Computed values

La2TaNbO8 (C2) was studied in MS0, where its calculated widest DOS gap near the Fermi level E_F equals 4.273 eV and its calculated gap between the highest occupied and lowest unoccupied levels equals 4.273 eV.
Within r2SCAN+rVV10, InAl4N2P3 (R3m) is found to have a formation enthalpy of -0.63 eV per atom.
Pt at the Sn position (Pt_Sn) in SnSb2Te4 (R-3m) (1/4 substitution) was studied in r2SCAN+rVV10, where its energy of substitution equals 1.13 eV.
Within BEEF-vdW, the SrAg5In (100) surface (I-4m2) (t_film = 3.6 Å) (remark: doubtful) is found to have a mean density of states in a window of roughly ±0.2 eV centred on E_F of 0.460 states/eV per atom.
Within vdW-DF-C09, a neutral Br monovacancy (V_Br) in TaCl3Br (Immm) (periodic cell with 30 atoms) is found to have a cell spin magnetic moment of 1 Bohr magnetons and a maximum local spin moment of 0.397 Bohr magnetons.
SnGeSe4 (P1) was studied in DFT-PBEsol, where its calculated widest DOS gap near the Fermi level E_F equals 1.220 eV and its calculated gap between the highest occupied and lowest unoccupied levels equals 1.220 eV.
Within HISS+SOC, the SrGaBi (010) surface (Pnma) (t_film = 9.7 Å) (remark: doubtful: it includes the strain energy of another functional's geometry) is found to have a surface energy γ of 0.65 J m⁻².
Within PBEsol+DMFT, a (100) thin film of Ta2WB2 (~12 Å thick, indexed on the ordered crystal's axes, outermost Ta replaced by Ti) is found to have a largest long-lived d-shell local moment in the paramagnetic state of 0.121 Bohr magnetons, a maximum instantaneous local moment of a d shell of 1.549 Bohr magnetons and a quasiparticle mass enhancement of 1.036.
Within hybrid DFT (HSE06), Se at the Pt position (Se_Pt) in pyrite PtN2 (1/16 substitution) is found to have a calculated widest DOS gap near the Fermi level E_F of 1.591 eV and a calculated gap between the highest occupied and lowest unoccupied levels of 1.591 eV.
the HfTi2O (100) surface (Cmmm) (t_film = 4.6 Å) was studied in SevenNet-l3i5 (machine-learned potential), where its surface energy γ equals 0.94 J m⁻².
The (101) surface of KTlCl4 (I41/a) (12.6 Å film) was studied in hybrid DFT (HSE06), where its CBM depth below vacuum equals 4.09 eV.
Within hybrid DFT (HSE06), Zr2VAl3 (R-3m) is found to have a mean density of states in a window of roughly ±0.4 eV centred on E_F of 0.612 states/eV per atom.
CuTiGe (P63mc) was studied in DFT-PBEsol, where its formation enthalpy equals -0.46 eV per atom.
La4RuSn (C2/c) was studied in DFT (r2SCAN) (remark: doubtful: the cell's symmetry or starting geometry may have kept it from a lower structure), where its lattice parameter a equals 9.104 angstrom, its lattice parameter b equals 14.57 angstrom and its lattice constant c equals 6.389 angstrom.
the Ni5In3Sn2 (010) surface (Cmcm) (t_film = 12.7 Å) was studied in DFT (r2SCAN) (remark: doubtful), where its mean density of states in a window of roughly ±0.2 eV centred on E_F equals 0.498 states/eV per atom.
the PtPd4 (110) surface (I4/m) (t_film = 8.7 Å) was studied in DFT-PBEsol, where its WF equals 4.95 eV.
the W3MoC4 (100) surface (Imm2) (t_film = 5.8 Å) was studied in MVS, where its mean density of states in a window of roughly ±0.2 eV centred on E_F equals 0.501 states/eV per atom.
A neutral I monovacancy (V_I) in matlockite-type BaFI (periodic cell with 24 atoms) was studied in DFT (r2SCAN), where its average outward breathing displacement of the defect's nearest neighbours equals -0.018 angstrom and its maximum host-atom displacement Δr_max equals 0.116 angstrom.
Within hybrid DFT (HSE06), an ultrathin sheet of Nb3Br8 (remark: doubtful: the average over energy may be far from the value at the Fermi level itself, and can even change the other way) is found to have a mean density of states in a window of roughly ±0.4 eV centred on E_F of 0.254 states/eV per atom.
Within DFT (r2SCAN), Pt at the Co position (Pt_Co) (next to 6 Sc and 3 Zn) in ScCoZn (P31m) (1/9 substitution) is found to have an energy of substitution of -2.38 eV.
MgPdAu6 (Fmmm) was studied in DFT (r2SCAN), where its formation enthalpy equals -0.25 eV per atom.
IrSn4 (P4/nbm) was studied in DFT-PBEsol, where its formation enthalpy equals -0.24 eV per atom.
A neutral Se monovacancy (V_Se) (site 4 of 4) in Sn2PtS2Se4 (P3m1) (periodic cell with 36 atoms) was studied in r2SCAN+rVV10, where its average outward breathing displacement of the defect's nearest neighbours equals -0.010 angstrom and its maximum host-atom displacement Δr_max equals 0.690 angstrom.
Within DFT-PBEsol, the Mn5Fe2 (001) surface (C2/c) (t_film = 9.4 Å) (remark: doubtful) is found to have a surface energy γ of 3.66 J m⁻².